According to r2SCAN, for the best-conducting or the mean polarisation, La3RhSn [Pnma] (remark: above a zero of ε1 at 0.41 eV that is too damped to count) has an energy of the first plasmon for the polarisation of highest conductivity or averaged over polarisations of 11.82 eV.